Computed values

SrWGaO5 [C2/c], (110) surface, 10.3 Å film by HSE -> theoretical band gap 0.00 eV
FeB-type ZrGe by LDA -> density of electronic states g(E) within roughly 0.4 eV on either side of the Fermi level 0.322 states/eV per atom
CoNi4Si10 [#87], (101) surface, d_slab = 9.1 Å by GGA-PBEsol -> vacuum work function 4.99 eV
Co2Al5 [#194], Cu dopant on a Co site (Cu_{Co}) (6-fold site), 1 out of 8 by r²SCAN -> density of electronic states g(E) within roughly 0.4 eV on either side of the Fermi level 0.284 states/eV per atom
In4Ga3AlAs8 [#6], neutral Ga vacancy (V_{Ga}) (site 1 of 3), cell size N_atoms = 32 by r²SCAN -> mean radial shift ⟨Δr⟩ of the defect's first neighbours (negative if inward) -0.236 Å, maximum host-atom displacement Δr_max 0.465 Å
Sr2Pt5Ag5 [#47], Ni dopant on a Pt site (Ni_{Pt}) (next to 5 Ag and 3 Pt), 1 out of 10 by r²SCAN -> density of electronic states g(E) within roughly 0.4 eV on either side of the Fermi level 0.400 states/eV per atom
Cu2HfSSe2 [#12], (001) surface, d_slab = 6.6 Å by HSE -> theoretical E_g^dir 1.413 eV
Zr5Al3 [#140], (101) surface, d_slab = 7.2 Å by HSE -> vacuum work function 3.78 eV; vs experiment: Zr5Al3 (phase not stated): work function = 3 eV (1550 K, approximate)
palmierite-type Ba3Nb2O8, Cs dopant on a Ba site (Cs_{Ba}) (4-fold site), 1 out of 6 by GGA-PBEsol -> substitution energy E_sub 5.35 eV
Ti5Ru [#194] by PBEsol+DMFT -> theoretical band gap 0.00 eV
B-Ta2O5 [#15] by HISS -> theoretical largest E_g near the Fermi energy 5.561 eV, theoretical energy separation between the highest filled and lowest empty states 5.561 eV; vs experiment: Ta2O5 (phase not stated): band gap = 4.2 eV (300 K)
InAl3GaBP6 [#8] by GGA-PBEsol -> hole effective mass m_h* harmonically averaged over directions 0.292 m0, InGa4BP6–InAl4BP6 mixing energy (Cm endmembers as reference) 0.264 meV per atom
MgCr2Te4 [#141], Zn dopant on a Cr site (Zn_{Cr}), 1 out of 8 by r²SCAN (remark: doubtful: the moment doesn't fit the electron count, so bands are partly filled on this k-mesh) -> net μ_spin per cell 20.47 Bohr magnetons, largest local spin magnetic moment μ_spin 3.268 Bohr magnetons
SnGe2SiS8 [#3] by GGA-PBEsol -> elastic Debye temperature θ_D 232.6 K
Cs3ClBr2 [P-3m1], (10-10) surface, 8.7 Å film by HSE -> theoretical E_g^dir 4.130 eV
TeSe5 [C2], (100) surface, 21.1 Å film by HSE06@PBE -> theoretical E_g^dir 1.034 eV